DFT results

Q: What does PBE0-D3(BJ)/SMD//B3LYP-D4 give for aqueous-phase silicon–nitrogen bond hydrolysis assisted by H$_3$PO$_4$ in silicon nitride modeled as the Si(OH)$_3$-N(SiH$_3$)$_2$ cluster (microsolvated by 3 extra waters, 1 mol/L etchant, associative route) (remark: this method missed its lab check)?
A: The Gibbs energy change ΔG for forming the prereaction complex from the separated reactants at 25 °C is 8.6 kJ mol⁻¹, the Gibbs energy of activation Δ‡G for TS1 measured from the isolated reactants (formation of the Si-O bond, 25 °C) is 76.6 kJ mol⁻¹, the Gibbs free energy of the first intermediate (adduct) relative to the separated reactants at 25 °C is 52.1 kJ mol⁻¹, the G(INT2, adduct) − G(separated reactants) at 25 °C is 45.2 kJ mol⁻¹ and the Gibbs free energy of the product complex relative to the separated reactants at 25 °C is -9.4 kJ mol⁻¹.

Q: What does ωB97M-V/SMD//B3LYP-D4 give for the aqueous cleavage of the Si-O bond of Si(OH)2-O in the ring Si(OH)2O(Si(OH)2O)2 (a cluster model of strained SiO2) by water (in neat water with 3 additional explicit waters, associative route) (remark: this method missed its lab check)?
A: The Gibbs energy change ΔG for forming the prereaction complex from the separated reactants at 25 °C is -5.1 kJ mol⁻¹, the free energy of the adduct intermediate relative to the isolated reactants at 25 °C is 73.5 kJ mol⁻¹, the relative Gibbs energy of TS2 (Si-O cleavage and H transfer, 25 °C, separated reactants = 0) is 81.2 kJ mol⁻¹ and the Gibbs free energy of the product complex relative to the separated reactants at 25 °C is 6.4 kJ mol⁻¹.

Q: What does ωB97M-V/C-PCM//B3LYP-D4 give for the splitting of the germanium model compound Ge(GeH$_3$)F$_2$-GeH$_3$ at the Ge-Ge bond by the HF$_2$⁻ anion in water (microsolvated by 3 extra waters, 1 mol/L etchant, associative route) (remark: this method missed its lab check)?
A: The Gibbs energy change ΔG for forming the prereaction complex from the separated reactants at 25 °C is 18.3 kJ mol⁻¹, the Gibbs free energy of the first intermediate (adduct) relative to the separated reactants at 25 °C is 13.0 kJ mol⁻¹, the relative free energy of the bond-cleaved second intermediate bearing a new group on its center (25 °C, sum of isolated reactants set to zero) is 118.9 kJ mol⁻¹, the Gibbs free energy of TS3 (2 H transfers) relative to the separated reactants at 25 °C is 118.9 kJ mol⁻¹ and the Gibbs free energy of the product complex relative to the separated reactants at 25 °C is -14.5 kJ mol⁻¹.

Task: estimate the PBE0-D3(BJ)/SMD//B3LYP-D4 result for the splitting of the Ge–H bond in GeH(GeH$_3$)$_2$–H (a cluster mimicking Ge) on reaction with HCl under aqueous conditions (microsolvated by 3 additional H2O, c(preassociated etchant) = 1 mol/L, direct path without an adduct) (remark: this method missed its lab check).
Answer: Gibbs energy change ΔG for forming the prereaction complex from the separated reactants at 25 °C 27.0 kJ mol⁻¹, Gibbs energy of activation Δ‡G from separated reactants (germanium–chlorine bond formation, germanium–hydrogen bond cleavage and 2 hydrogen transfers, T = 25 °C) 112.7 kJ mol⁻¹ and Gibbs free energy of the product complex relative to the separated reactants at 25 °C 6.4 kJ mol⁻¹

Task: estimate the ωB97M-V/SMD//B3LYP-D4 result for the aqueous cleavage of the As-O bond of As(OH)2-OAs(OH)2 (a cluster model of the native oxide of a III-V compound of As) by HF (with 3 extra water molecules treated explicitly, 1 mol L⁻¹ etchant, direct pathway involving no adduct) (remark: this method missed its lab check).
Answer: Gibbs energy change ΔG for forming the prereaction complex from the separated reactants at 25 °C 21.5 kJ mol⁻¹, Gibbs energy at 25 °C of the activated complex (formation of As–F, rupture of As–O, 4 hydrogen transfers) taking the separated reactants as zero 75.4 kJ mol⁻¹ and Gibbs free energy of the product complex relative to the separated reactants at 25 °C 8.5 kJ mol⁻¹

Q: What does DLPNO-CCSD(T)/CBS//B3LYP-D4 plus ωB97M-V/SMD solvation give for the aqueous cleavage of the Si-O bond of Si(OSiH3)2F-OSiH3 (a cluster model of SiO2) by F⁻ (3 further explicit waters, etchant at 1 mol/L, associative path) (remark: this method missed its lab check)?
A: The Gibbs energy change ΔG for forming the prereaction complex from the separated reactants at 25 °C is 28.0 kJ mol⁻¹, the Gibbs energy of activation Δ‡G for TS1 measured from the isolated reactants (formation of the Si-F bond, 25 °C) is 41.8 kJ mol⁻¹, the Gibbs free energy of the first intermediate (adduct) relative to the separated reactants at 25 °C is 9.0 kJ mol⁻¹, the G$_{rel}$(TS2) at 25 °C (Si–O bond making, isolated reactants = 0) is 45.7 kJ mol⁻¹, the G(INT2, adduct) − G(separated reactants) at 25 °C is 48.8 kJ mol⁻¹ and the Gibbs free energy of TS3 (3 H transfers) relative to the separated reactants at 25 °C is 100.3 kJ mol⁻¹.

Q: What does PBE0-D3(BJ)/SMD//B3LYP-D4 give for Ga–As bond cleavage in GaCl$_2$(H$_2$O)-AsH$_2$ (a cluster model of GaAs) by HCl in aqueous solution (pathway with the new ligand coordinating to the metal first, 3 additional explicit waters, preformed etchant complex at 1 mol/L) (remark: this method missed its lab check; includes the metal's uptake of water; the metal may hold too few waters)?
A: The Gibbs energy change ΔG for forming the prereaction complex from the separated reactants at 25 °C is 0.2 kJ mol⁻¹, the Gibbs energy of activation Δ‡G for TS1 measured from the isolated reactants (formation of the Ga-Cl bond, 25 °C) is 42.5 kJ mol⁻¹, the ΔG for forming the first intermediate, with the bond unbroken and a new non-water ligand on the metal, from the separate reactants at 25 °C is -24.5 kJ mol⁻¹, the ΔG of TS2 vs. separated reactants (H transfer, 25 °C) is 19.6 kJ mol⁻¹, the second-intermediate free energy referenced to the free reactants (bond not yet broken, entering group other than water bonded to the metal, 25 °C) is -1.3 kJ mol⁻¹ and the Gibbs free energy of the product complex relative to the separated reactants at 25 °C is -18.0 kJ mol⁻¹.

Task: estimate the PBE0-D3(BJ)/SMD//B3LYP-D4 result for Si-Si bond cleavage in Si(SiH$_3$)$_2$(OH)-SiH$_3$ (a cluster model of silicon) by F⁻ in aqueous solution (no further explicit waters, etchant at 1 mol/L, associative path) (remark: this method missed its lab check; with so few waters the separated reactants lie too high, so the etchant seems too reactive).
Answer: Gibbs energy change ΔG for forming the prereaction complex from the separated reactants at 25 °C -42.8 kJ mol⁻¹, Gibbs energy of activation Δ‡G for TS1 measured from the isolated reactants (formation of the Si-F bond, 25 °C) -9.5 kJ mol⁻¹, Gibbs free energy of the first intermediate (adduct) relative to the separated reactants at 25 °C -41.2 kJ mol⁻¹, Gibbs free energy of TS2 (Si–Si bond cleavage) relative to the separated reactants at 25 °C -10.0 kJ mol⁻¹, relative free energy of the bond-cleaved second intermediate bearing a new group on its center (25 °C, sum of isolated reactants set to zero) -21.3 kJ mol⁻¹ and Gibbs free energy of TS3 (H transfer) relative to the separated reactants at 25 °C -22.1 kJ mol⁻¹

Task: estimate the PBE0-D3(BJ)/SMD//B3LYP-D4 result for the aqueous cleavage of the Si-O bond of Si(OH)3-OH by H2O2 (keeping its O-O bond) (microsolvated by 3 extra waters, 1 mol/L etchant, associative route) (remark: this method missed its lab check).
Answer: Gibbs energy change ΔG for forming the prereaction complex from the separated reactants at 25 °C 13.1 kJ mol⁻¹, Gibbs free energy of the first intermediate (adduct) relative to the separated reactants at 25 °C 72.1 kJ mol⁻¹, G(INT2, adduct) − G(separated reactants) at 25 °C 65.8 kJ mol⁻¹, Gibbs free energy of the third intermediate (adduct) relative to the separated reactants at 25 °C 64.5 kJ mol⁻¹, G$_{rel}$ of the 3rd TS (Si-O bond-breaking step, T = 25 °C, zero at isolated reactants) 69.9 kJ mol⁻¹ and Gibbs free energy of the product complex relative to the separated reactants at 25 °C 25.8 kJ mol⁻¹

Task: estimate the DLPNO-CCSD(T)/CBS//B3LYP-D4 plus ωB97M-V/SMD solvation result for the reaction of the HF$_2$⁻ anion with Si(OSiH$_3$)$_2$(OH)–OSiH$_3$ (model compound for SiO$_2$) that cleaves the Si–O linkage in water (microsolvated by 3 extra waters, 1 mol/L etchant, associative route) (remark: this method missed its lab check).
Answer: Gibbs energy change ΔG for forming the prereaction complex from the separated reactants at 25 °C 23.9 kJ mol⁻¹, ΔG‡(TS1) relative to separated reactants (Si–F formation + 2 H transfers, 25 °C) 58.2 kJ mol⁻¹, Gibbs free energy of the first intermediate (adduct) relative to the separated reactants at 25 °C 38.3 kJ mol⁻¹, ΔG of TS2 vs. separated reactants (H transfer, 25 °C) 47.1 kJ mol⁻¹, G(INT2, adduct) − G(separated reactants) at 25 °C 43.6 kJ mol⁻¹ and G$_{rel}$ of the 3rd TS (Si-O bond-breaking step, T = 25 °C, zero at isolated reactants) 52.6 kJ mol⁻¹

Q: What does ωB97M-V/C-PCM//B3LYP-D4 give for Ge–Si bond cleavage in Ge(SiH$_3$)(OH)$_2$-SiH$_3$ (a cluster model of SiGe) by F⁻ in aqueous solution (microsolvated by 4 extra waters, 1 mol/L etchant, associative route) (remark: this method missed its lab check)?
A: The Gibbs energy change ΔG for forming the prereaction complex from the separated reactants at 25 °C is 12.9 kJ mol⁻¹, the Gibbs energy of activation Δ‡G for TS1 measured from the isolated reactants (formation of the Ge-F bond, 25 °C) is 31.8 kJ mol⁻¹, the Gibbs free energy of the first intermediate (adduct) relative to the separated reactants at 25 °C is 20.8 kJ mol⁻¹, the Gibbs energy of the Ge–Si cleavage transition state (TS2) at 25 °C measured from the reactants at infinite separation is 107.4 kJ mol⁻¹, the relative free energy of the bond-cleaved second intermediate bearing a new group on its center (25 °C, sum of isolated reactants set to zero) is 104.8 kJ mol⁻¹ and the Gibbs free energy of TS3 (2 H transfers) relative to the separated reactants at 25 °C is 120.0 kJ mol⁻¹.

Q: What does LC-ωPBE-D3(BJ)/SMD//B3LYP-D4 give for the aqueous cleavage of the Si-O bond of Si(CH3)3-OSi(OH)3 (a cluster model of a silylated oxide or low-k film) by water (helped by NH3) (with 3 extra water molecules treated explicitly, 1 mol L⁻¹ etchant, direct pathway involving no adduct) (remark: this method missed its lab check)?
A: The Gibbs energy change ΔG for forming the prereaction complex from the separated reactants at 25 °C is 11.7 kJ mol⁻¹, the Gibbs energy of the transition state relative to the separated reactants (Si-O forms, Si-O breaks and H transfer, 25 °C) is 90.5 kJ/mol and the Gibbs free energy of the product complex relative to the separated reactants at 25 °C is 24.3 kJ mol⁻¹.

Q: What does LC-ωPBE-D3(BJ)/SMD//B3LYP-D4 give for NH$_3$-facilitated water attack on cluster-modeled SiO$_2$ (SiF$_3$-OSiH$_3$) with Si-O bond rupture in an aqueous medium (microsolvated by 3 extra waters, 1 mol/L etchant, associative route) (remark: this method missed its lab check)?
A: The Gibbs energy change ΔG for forming the prereaction complex from the separated reactants at 25 °C is 32.4 kJ mol⁻¹, the Gibbs free energy of the first intermediate (adduct) relative to the separated reactants at 25 °C is 5.6 kJ mol⁻¹, the G(INT2, adduct) − G(separated reactants) at 25 °C is -40.1 kJ mol⁻¹, the TS3 free energy referenced to the free reactants (Si-O bond making, 25 °C) is -8.5 kJ mol⁻¹, the Gibbs free energy of the third intermediate (adduct) relative to the separated reactants at 25 °C is -16.3 kJ mol⁻¹ and the ΔG(isolated reactants → TS4 with 3 H transfers) at 25 °C is 13.1 kJ mol⁻¹.

Task: estimate the LC-ωPBE-D3(BJ)/SMD//B3LYP-D4 result for Zr–N bond scission by HF(aq) in the Zr(OH)$_3$-NHZr(OH)$_3$ cluster model of an oxidized Zr nitride surface (3 additional explicit waters, etchant concentration 1 mol/L, via initial coordination of the entering group to the metal) (remark: this method missed its lab check; includes the metal's uptake of water; the metal may hold too few waters; forms with a further bridge, which can be much lower, were left out).
Answer: Gibbs energy change ΔG for forming the prereaction complex from the separated reactants at 25 °C -144.6 kJ mol⁻¹, Gibbs energy of activation Δ‡G for TS1 measured from the isolated reactants (formation of the Zr-F bond, 25 °C) -121.3 kJ mol⁻¹, ΔG of the intermediate vs. separated reactants (bond intact, new ligand other than H2O on the metal, 25 °C) -174.4 kJ mol⁻¹ and Gibbs free energy of the product complex relative to the separated reactants at 25 °C -230.0 kJ mol⁻¹

Task: estimate the ωB97M-V/C-PCM//B3LYP-D4 result for the aqueous cleavage of the Si-N bond of Si(OH)3-NHSiF3 (a cluster model of silicon nitride) by F⁻ (3 further explicit waters, etchant at 1 mol/L, associative path) (remark: this method missed its lab check).
Answer: Gibbs energy change ΔG for forming the prereaction complex from the separated reactants at 25 °C -0.9 kJ mol⁻¹, Gibbs energy of activation Δ‡G for TS1 measured from the isolated reactants (formation of the Si-F bond, 25 °C) 59.2 kJ mol⁻¹, free energy of the adduct intermediate relative to the isolated reactants at 25 °C 5.1 kJ mol⁻¹, Gibbs energy of the Si–N cleavage transition state (TS2) at 25 °C measured from the reactants at infinite separation 63.3 kJ mol⁻¹ and Gibbs free energy of the product complex relative to the separated reactants at 25 °C 2.5 kJ mol⁻¹

Task: estimate the ωB97M-V/SMD//B3LYP-D4 result for NH$_3$-mediated Si–N bond cleavage in the Si(OH)$_3$-NHSiH$_3$ cluster model of SiN_x in water (microsolvated by 3 extra waters, 1 mol/L etchant, associative route) (remark: this method missed its lab check).
Answer: Gibbs energy change ΔG for forming the prereaction complex from the separated reactants at 25 °C 12.8 kJ mol⁻¹, ΔG‡(TS1) vs. separated reactants (Si–O formation + H transfer, 25 °C) 60.0 kJ mol⁻¹, Gibbs free energy of the first intermediate (adduct) relative to the separated reactants at 25 °C 53.0 kJ mol⁻¹, ΔG of TS2 vs. separated reactants (H transfer, 25 °C) 63.5 kJ mol⁻¹, G(INT2, adduct) − G(separated reactants) at 25 °C 31.3 kJ mol⁻¹ and TS3 free energy referenced to the free reactants (Si-N bond making, 25 °C) 80.8 kJ mol⁻¹